First-principles data

Within r²SCAN, YAgGe (P-62m) is found to have a volume of 20.7 Å³/atom.